DFT results

Within transition-state theory on rev-vdW-DF2//r²SCAN+rVV10, the reaction O-[C5H13O2Si]* + HfI4 → O-HfI3* + [C5H13O2Si]I at a full inhibitor layer of trimethoxy(propyl)silane (bound by Si(nPr)(OMe)3 + H* → SiC5H13O2* + CH4O; 2.8 per nm²) on amorphous SiO2 surface with an OH density of 4.1 nm⁻² (1.45 nm² supercell, gas pressure 10 Pa) (remark: not checked against measurements; a higher saddle may lie on the way; an unconfirmed saddle; one patch of a glass that a learned potential made; the slab has a lower form; with estimated vibrations) is found to have a log10(k/s⁻¹) from the adsorbed state at 250 °C of -16.5.
Within transition-state theory on optB88-vdW//r²SCAN+rVV10, the reaction [C5H9O2]* + MoCl5 → Cl* + [C5H9O2]MoCl4 at a full inhibitor layer of pivalic acid (bound by tBuCOOH + NH2* → C5H9O2* + NH3; 3.4 per nm²), less one molecule per cell, on amorphous Si3N4 with 4.3×10¹⁴ cm⁻² NH2 and 4.3×10¹⁴ cm⁻² NH (1.16 nm² supercell, gas pressure 10 Pa) (remark: not checked against measurements; its edge-sharing tetrahedra may be unusually reactive; one patch of a glass that a learned potential made; the slab has a lower form; with estimated vibrations) is found to have a log10(k/s⁻¹) from the adsorbed state at 400 °C of -8.3.
The reaction Ru(dmbd)(CO)3 → Ru(CO)3* + dmbd* (Ru(dmbd)(CO)3 = tricarbonyl(2,3-dimethylbutadiene)ruthenium) at a full inhibitor layer of acetylacetone (enol) (bound by Hacac → C5H7O2* + ½ H2; 3.4 per nm²), less one molecule per cell, on bare TiN(100) (1.78 nm² cell, gas at 10 Pa) was studied in transition-state theory on rev-vdW-DF2//r²SCAN+rVV10 (remark: not checked against measurements; from a constrained structure, not a true saddle; its electronic state is in doubt; with estimated vibrations), where its log10(k/s⁻¹) from the adsorbed state at 250 °C equals -17.1.
The reaction Ru(tmm)(CO)3 → Ru(tmm)(CO)2* + CO (Ru(tmm)(CO)3 = tricarbonyl(trimethylenemethane)ruthenium) at a full inhibitor layer of butylphosphonic acid (bound by BuPO3H2 + OH* → PC4H10O3* + H2O; 3.3 per nm²), less one molecule per cell, on amorphous HfO2 surface with an OH density of 6.7 nm⁻² (1.19 nm² supercell, gas pressure 10 Pa) was studied in transition-state theory on rev-vdW-DF2//r²SCAN+rVV10 (remark: not checked against measurements; an unconfirmed saddle; one patch of a glass that a learned potential made; with estimated vibrations), where its log10(k/s⁻¹) from the adsorbed state at 250 °C equals -8.7.
Within transition-state theory on HSE06-D3(BJ)//r²SCAN+rVV10, the reaction Ru(PhEt)(Et-chd·H)* + H2 → RuH(PhEt)(Et-chd·H)* + H* (with that H on an atom that held the fragment) on amorphous Al2O3 with 7.2 OH sites per square nanometer on which Ru(PhEt)(Et-chd) has chemisorbed by Ru-O bond formation and H transfer from surface O-H to the Et-chd ligand (1.11 nm² supercell, gas pressure 10 Pa) (remark: not checked against measurements; a lower path may exist; one patch of a glass that a learned potential made; the adsorbed and transition states count from slightly different forms of the surface; the reference surface relaxed to a lower form; the slab has a lower form; the surface rearranged as it relaxed; with estimated vibrations) is found to have a log10(k/s⁻¹) from the adsorbed state at 250 °C of 4.0.
The reaction HfCp(NMe2)3 → Hf(C5H5)(NMe2)2* + NMe2* (HfCp(NMe2)3 = (cyclopentadienyl)tris(dimethylamido)hafnium) at a full inhibitor layer of acetylacetone (enol) (bound by Hacac → C5H7O2* + ½ H2; 2.7 per nm²) on W (110), bare (1.48 nm² supercell, gas pressure 10 Pa) was studied in transition-state theory on rev-vdW-DF2//r²SCAN+rVV10 (remark: not checked against measurements; from a constrained structure, not a true saddle; with estimated vibrations), where its log10(k/s⁻¹) from the adsorbed state at 250 °C equals -50.5.
The reaction Ta(NMe2)5 → Ta(NMe2)4* + NMe2* (Ta(NMe2)5 = pentakis(dimethylamido)tantalum) at a full inhibitor layer of bis(dimethylamino)dimethylsilane (bound by SiMe2(NMe2)2 → SiC6H17N2* + ½ H2; 1.9 per nm²) on Ru (0001), bare (1.57 nm² supercell, gas pressure 10 Pa) was studied in transition-state theory on rev-vdW-DF2//r²SCAN+rVV10 (remark: not checked against measurements; an unconfirmed saddle; the inhibitors move aside, over an unknown barrier; with estimated vibrations), where its log10(k/s⁻¹) from the adsorbed state at 250 °C equals -15.3.